DFT results

formula & space group & case & method & result & expt. \\
\hline
NiIr$_{5}$ & Cmmm & +2% equibiaxial strain in (001) & rev-vdW-DF2 & density of states N(E) averaged over approximately E$_{F}$ ± 0.2 eV 1.296 states/eV per atom & - \\
Cs$_{4}$RbKP$_{2}$ & P$\bar{6}$2m & - & HSE06 & density 3.440 g/cc; mean NN distance 3.590 angstrom; unit-cell edge length a 10.29 angstrom; c 11.33 angstrom; ⟨d⟩ from the P site to its 11 NNs 3.760 angstrom & - \\
BaAl$_{2}$GeO$_{6}$ & R$\bar{3}$ & - & HSE06 & electron effective mass 0.54 m_0 & - \\
V$_{2}$IrNi$_{2}$Si$_{4}$ & P3m1 & under uniaxial strain of +1% in the [0001] direction & GGA-PBEsol & density of states N(E) averaged over approximately E$_{F}$ ± 0.2 eV 0.549 states/eV per atom; spin polarization around the Fermi energy 36.18 %; maximum spin magnetic moment on a single atom 0.610 μB; ΔE vs. the undeformed cell 0.832 meV atom⁻¹; uniaxial stress (+ tensile, − compressive) 1.987 GPa & - \\
In$_{2}$SnGeTe$_{4}$ & P$\bar{1}$ & chemically ordered, P2/m & GGA-PBEsol & volume per atom 28.8 Å^3/atom & - \\
Fe$_{5}$CoNi$_{2}$ & I4/mmm & +1% equibiaxial strain in (001) & MACE-MPA-0 (machine-learned potential) & ΔE vs. the undeformed cell 1.181 meV atom⁻¹; mean in-plane stress (negative in compression) 1.557 GPa & - \\
hemusite (Cu$_{6}$SnMoS$_{8}$) & - & at 6 gigapascals & HSE06 & theoretical VBM–CBM gap 1.67 eV & - \\
Co$_{5}$Al & P$\bar{6}$2m & (0001) plane strained biaxially by +2%, remaining dimensions unchanged & GGA-PBEsol & mean NN distance 2.480 angstrom; shortest Al–neighbor distance in the first coordination shell 2.506 angstrom; largest Al–ligand distance in the first coordination shell 2.529 angstrom & - \\
CsCl-type RhIn & - & under uniaxial strain of +1.5% in the [111] direction & MS-B86bl & density of states N(E) averaged over approximately E$_{F}$ ± 0.2 eV 0.606 states/eV per atom; mean carrier speed at the Fermi energy 3.699 10⁵ m/s; ΔE vs. the undeformed cell 2.046 meV atom⁻¹; uniaxial stress (+ tensile, − compressive) 2.867 GPa & - \\
alpha-germanium selenide & Pnma & (001) plane strained biaxially by +3%, remaining dimensions unchanged & PBEsol0 & theoretical VBM–CBM gap 2.26 eV & unstrained GeSe (orthorhombic, Pnma): band gap = 1.16 eV \\
Ca2ZrS2Se2 & I4/mmm & at 3 GPa & LDA & density of states N(E) averaged over approximately E$_{F}$ ± 0.2 eV 0.112 states/eV per atom & - \\
LiBi$_{2}$NbO$_{6}$ & R3 & - & GGA-PBEsol & elastic stiffness constant C$_{33}$ 82.24 GPa; elastic stiffness constant C$_{44}$ 31.74 GPa; polycrystalline Poisson's ratio ν (Hill average) 0.302; longitudinal wave velocity of the polycrystalline aggregate 3.702 km/s; polycrystalline shear wave velocity 1.972 km/s; elastic Debye temperature θ$_{D}$ 278.0 K & - \\